Crystal  Case  Functional  Remark  Result
Hf0.5Zr0.5O2, polar orthorhombic Pca21 structure, O sublattice 1.56% vacant with no charge compensation  biaxially strained (-2%) (001) film, one Hf16Zr16O63 special quasi-random supercell, monodomain state, direction 1 the long axis and direction 3 the polar axis, with P measured from fluorite  r2SCAN+rVV10  not checked against measurements  piezoelectric constant d33,f of a clamped film (along its normal) -2.70 pm/V
Ge-doped polar orthorhombic Hf0.5Zr0.5O2 (Pca2₁) with Ge on 9.38% of cation sites  fully relaxed, one Zr15Hf14Ge3O64 special quasirandom structure (SQS), single-domain, x_1 along the long axis and x_3 along P, with P referenced to fluorite  DFT (PBEsol)  not checked against measurements  piezoelectric constant d33,f of a clamped film (along c) -4.64 pm/V
wurtzite Al0.75Sc0.25N with B on 8.33% of the cation sites  (0001) film at +1% biaxial strain, one quasi-random Al32Sc12B4N48 cell, single domain  r2SCAN+rVV10  this method missed its lab check  piezoelectric constant d33,f of a clamped film (along its normal) 11.54 pm/V
vacancy-compensated Be-doped Pca2₁ ZrO2, Be on 3.12% of cation sites and vacancies on 1.56% of O sites  biaxially strained (+2%) (001) film, one Zr31BeO63 special quasi-random supercell, monodomain state, direction 1 the long axis and direction 3 the polar axis, with P measured from fluorite  r2SCAN meta-GGA  not checked against measurements  piezoelectric constant d33,f of a clamped film (along its normal) -9.65 pm/V
vacancy-compensated Ca-doped Pca2₁ ZrO2, Ca on 3.12% of cation sites and vacancies on 1.56% of O sites  biaxially strained (-3%) (001) film, one Zr31CaO63 special quasi-random supercell, monodomain state, direction 1 the long axis and direction 3 the polar axis, with P measured from fluorite  DFT-LDA  not checked against measurements; functionals disagree widely  piezoelectric constant d33,f of a clamped film (along its normal) -1.84 pm/V
polar orthorhombic (Pca21) Hf0.5Zr0.5O2 with La on 12.5% of the cation sites and compensating vacancies on 3.12% of the O sites  (001) film at +2% biaxial strain, one quasi-random Hf14Zr14La4O62 cell, single domain, axis 1 the long one and 3 along the polarization as counted from fluorite  DFT-LDA  not checked against measurements; the polar phase is strongly distorted  piezoelectric constant d33,f of a clamped film (along its normal) -3.94 pm/V
vacancy-compensated Ba-doped Pca2₁ HfO2, Ba on 3.12% of cation sites and vacancies on 1.56% of O sites  biaxially strained (-1%) (001) film, one Hf31BaO63 special quasi-random supercell, monodomain state, direction 1 the long axis and direction 3 the polar axis, with P measured from fluorite  DFT-LDA  not checked against measurements  piezoelectric constant d33,f of a clamped film (along its normal) -3.30 pm/V
Ce-doped polar orthorhombic Hf0.5Zr0.5O2 (Pca2₁) with Ce on 6.25% of cation sites  biaxially strained (-1%) (001) film, one Hf15Zr15Ce2O64 special quasi-random supercell, monodomain state, direction 1 the long axis and direction 3 the polar axis, with P measured from fluorite  r2SCAN+rVV10  not checked against measurements  piezoelectric constant d33,f of a clamped film (along its normal) -3.31 pm/V
polar orthorhombic (Pca21) HfO2  single-domain (001) epitaxial film at +3% in-plane biaxial strain, 1 ∥ long axis, 3 ∥ polarization defined relative to the fluorite phase  DFT (PBEsol)  not checked against measurements  piezoelectric constant d33,f of a clamped film (along its normal) -7.22 pm/V
GaN (wurtzite), Zn content 16.7% and Ti content 16.7% of cation sites  (0001) film, 0% biaxial strain, one Ga32Zn8Ti8N48 SQS, single-domain  DFT-LDA  the same calculation in r2SCAN+rVV10 missed its lab check  piezoelectric constant d33,f of a clamped film (along its normal) 3.23 pm/V
polar orthorhombic (Pca21) Hf0.5Zr0.5O2 with Ti on 12.5% of the cation sites  (001) film at +2% biaxial strain, one quasi-random Hf14Zr14Ti4O64 cell, single domain, axis 1 the long one and 3 along the polarization as counted from fluorite  DFT-LDA  not checked against measurements  piezoelectric constant d33,f of a clamped film (along its normal) -7.89 pm/V
wurtzite AlN containing 8.33 at.% scandium relative to total cations  (0001) film, -2% biaxial strain, one Al44Sc4N48 SQS, single-domain  DFT-LDA  not checked against measurements  piezoelectric constant d33,f of a clamped film (along its normal) 3.82 pm/V